First-principles data

Crystal; Space group; System; Theory; Formation energy [eV/atom]; measured
PBr3Cl14; R3; -; r2SCAN+D3; -0.37; -
Ba2CoNbO6; R-3m; -; r2SCAN; -2.72; -
Ti3Ru3Rh2Ge2; P4/nmm; -; r2SCAN; -0.77; -
La2LuAlO6; P2_1/c; no spin; r2SCAN; -3.65; -
NiAs-type magnesium telluride; -; -; HSE06; -0.99; MgTe (wurtzite, P63mc): formation enthalpy -209.3 kJ/mol, or -1.085 eV/atom (298 K)
NaNi3BAs; P6/mmm; -; r2SCAN; -0.26; -
Cs2CoF4; I4/mmm; -; r2SCAN; -2.58; -
Y3O4Cl; Cmcm; -; r2SCAN; -3.70; -
Fe2TaIn; Fm-3m; -; r2SCAN; 0.04; -
RbY2H6; I4/mmm; -; PBE; -0.44; -
NaOH·3H2O; P63; -; r2SCAN+rVV10; -1.16; -
K6Mg5(CO3)8; R-3; -; r2SCAN+rVV10; -2.11; -